Calculated properties

Compound & System & Theory & Remark & Result \\
\hline
cyclo[C(CH(CH3)2)CH2CH2CH(CH3)CH2CH2] adsorbed on Ru(0001) & - & rev-vdW-DF2 & some starts fell apart, so it may be short-lived & net Bader charge of the adsorbate -0.12 e; adsorption-induced work function change at a coverage of one adsorbate per 1.59 nm² -1.03 eV; maximum harmonic vibrational wavenumber of the adsorbate 3026 cm^-1 \\
gas-phase dissociative ionization e⁻ + SbH2(tBu) → SbH(tBu) + H⁺ + 2 e⁻ & - & CCSD(T)//ωB97X-D3(BJ) & not checked against measurements & thermodynamic threshold (T = 0 K) 16.40 eV \\
the gas-phase dissociation Bi(SiH3)2 → Bi(SiH3) + SiH3 & - & ωB97M-V//ωB97X-D3(BJ) & not checked against measurements & bond dissociation energy at 0 K 2.04 eV \\
gas-phase dissociative electron attachment e⁻ + GeCl3(NHtBu) → GeCl2(NHtBu) + Cl⁻ & - & r2SCAN-D4//ωB97X-D3(BJ) & not checked against measurements & thermodynamic threshold (T = 0 K) 0.14 eV \\
2H-MoS2 & Pt_Mo defect & r2SCAN+rVV10 with HSE06 band edges & spin-orbit coupling matters here, and is left out; less sure for a partly filled d or f shell & transition level ε(+/0) measured from the VBM 0.17 eV; transition level ε(+/0) measured down from the CBM 1.31 eV; transition level ε(0/−) measured from the VBM 0.74 eV; transition level ε(0/−) measured down from the CBM 0.74 eV \\
bare monoclinic HfO2(-111) & ordered monolayer of the thiol C11H22S (R-SH → RS* + H*, R = undec-10-enyl, H* on a surface anion), 4.58 molecules per nm², 2 per cell & rev-vdW-DF2 & protons moved, so the layer isn't quite the equation's product & number of tail bonds in the gauche conformation 0 per cell; average number of bonds to the surface 1 per molecule; average length of the bonds between the molecule's sulfur and surface hafnium 2.75 Å \\
gaseous SnCl2(C2H4)⁺ & doublet, cation of: dichloro(ethylene)tin & ωB97X-D3(BJ) & - & zero-point vibrational energy 1.521 eV \\
splitting of CH2CCCHCHCHCC* into CH2CCCHCHCH* + C2* on the mixed aluminum/iridium-terminated IrAl(110) surface & - & r2SCAN+rVV10//rev-vdW-DF2 & not checked against measurements & ΔEr (each adsorbed species calculated separately) 0.10 eV \\
Ge–Si oxidation by H2O2(aq) in SiGe modeled as the GeH(OH)2-SiH3 cluster & 3 extra explicit H2O, [etchant] = 1 M, multistep oxidation pathway & LC-ωPBE-D3(BJ)/SMD//B3LYP-D4 & this method missed its lab check & Gibbs energy of the fourth intermediate relative to the separated reactants (with the bond broken and nothing in its place, 25 °C) 46.2 kJ/mol; Gibbs energy of the fifth transition state relative to the separated reactants (Ge-O forms, O-O breaks and 3 H transfers, 25 °C) 118.9 kJ/mol; product-complex free energy at 25 °C, referenced to the free reactants -432.2 kJ/mol \\
low-density amorphous InGaZnO4 (5.24 g/cm³) & O atom (bonded to 3 In; 3.59 Å from the defect) at an O vacancy holding two H (charge +2; as one H on metal and a hydroxyl; the missing O was bonded to 2 Ga and 1 Zn; nearest metals Ga at 1.8 Å, Zn at 2.0 Å, Ga at 2.7 Å, Zn at 3.1 Å and Zn at 3.6 Å) & r2SCAN meta-GGA & not checked against measurements; a learned potential made the glass; without the cell's charged background, about 0.2 eV higher per unit of positive charge; with the core hole its sign may differ & initial-state oxygen 1s core-electron binding energy minus its mean value in the film without defects -0.07 eV; defect-induced initial-state shift in the O 1s binding energy of the same atom -0.01 eV \\
third transition state in the aqueous cleavage of the Si-O bond of Si(OSiH3)2Cl-OSiH3 (a cluster model of SiO2) by HF with H3O⁺ & 3 further explicit waters, etchant at 1 mol/L, its parts already together, associative path; at this point: Si-O breaks & B3LYP-D4/C-PCM & - & interatomic distance r(Si-O) for the bond to the departing group 2.252 Å; imaginary frequency magnitude 128 cm^-1 \\
(01-12) facet of InF3 & top In atom (originally bonded to 6 F) carrying 2 HCOO (the surface has 2 F fewer), surface unit cell of 1.17 nm² & r2SCAN+rVV10 & a state may be metastable & Bader atomic charge of In 2.20 e; summed ligand Bader charge -1.31 e; displacement of the In atom away from the surface 0.02 Å; shortest In–surface bond length 2.06 Å; remaining back-bond count of the In atom to the surface 4 \\
amorphous HfSiO4 & one H2 molecule, at one cell's lowest site, centred 2.69 Å from the nearest atom of the undisturbed glass, closest contact H to O 2.36 Å & PBE0-D3(BJ) on r2SCAN+rVV10 geometries & not checked against measurements; a learned potential made the glass & energy of solution from the gas phase (negative if energetically favourable) -0.11 eV \\
Ti–I pair (neutral atoms, isolated) & lowest-energy state found, μ > 0 for I(δ+) polarity & scalar-relativistic r2SCAN & - & dipole moment at a separation of 1.2 Å 0.42 D; dipole moment at a separation of 1.3 Å 0.53 D; dipole moment at a separation of 1.4 Å -0.95 D; dipole moment at a separation of 1.5 Å -1.98 D; dipole moment at a separation of 1.6 Å -1.98 D; dipole moment at a separation of 1.8 Å -1.64 D \\
bare Co(0001) & ordered monolayer of the thiol C4H10S (R-SH → RS* + ½ H2, R = butyl), 4.76 molecules per nm², 1 per cell & rev-vdW-DF2 & not checked against measurements; uncertain by about 0.2 μB & change in spin moment of the ferromagnetic slab upon adsorption -0.6 μB per molecule \\
a-MoO3 vs. a-SiO2 substrate pair (the former modeling Mo native oxide with 4.1 OH/nm², the latter with 4.1 OH/nm²) & initial uptake of bis(2,4-dimethylpentadienyl)ruthenium with no inhibitor, under 10 Pa of precursor & transition-state theory on optB88-vdW//r2SCAN+rVV10 (no better than guessing on published processes) & r2SCAN+rVV10 missed its lab check on sticking probabilities; first steps on ideal surfaces, not a film's selectivity; one patch of a glass that a learned potential made; the slab has a lower form; this approach missed its lab check on selectivity; uptake on SiO2 is rough; uptake on oxidised Mo is rough & log₁₀(r(oxidised Mo)/r(SiO2)), T = 250 °C -2.2; log₁₀(r(oxidised Mo)/r(SiO2)), T = 350 °C -2.8 \\